At the PBEsol level, ZnCdHg3S2Te3 (Pm) (+1% biaxial strain in the (001) plane) shows a strain energy E_s of 1.356 meV atom⁻¹ and a half-trace of the in-plane stress tensor (compression negative) of 0.796 GPa.

At the MACE-MPA-0 (machine-learned potential) level, Pb2MgZnSe4 (Pmmm) shows a volume per atom of 25.6 Å³/atom.

At the PBEsol level, C₁₂H₃₀I₄N₂ (C2/m) (under 3 GPa) (remark: doubtful: the cell isn't fully relaxed) shows a theoretical bandgap of 1.83 eV.

According to PBEsol, Zn₇S₅Se₂ (C2/m) has a volume per atom of 16.6 Å³/atom.

According to HSE06+D3, BClBrI (P21/m) (+1% biaxial strain in the (010) plane) has a theoretical lowest direct bandgap of 4.731 eV.

According to HSE06, C₃H₉Br₂ISe (C2/c) (remark: doubtful) has an electron effective mass m* of 4.04 m_e.

At the PBEsol level, VLiNa₂H₆ (Fm3̄m) shows a DOS within ~0.2 eV of E_F of 0.652 states/eV per atom, a spin polarisation in the vicinity of the Fermi level of 100 %, a Voigt–Reuss–Hill shear modulus of 26.94 GPa, an E_VRH of 64.84 GPa, an elastic modulus C11 of 70.81 GPa and an elastic modulus C12 of 19.23 GPa.

According to PBEsol, Pb4HgTe5 (I4/mmm) (+2% biaxial strain in the (001) plane, other dimensions held) has a strain energy E_s of 8.572 meV atom⁻¹ and a half-trace of the in-plane stress tensor (compression negative) of 2.071 GPa.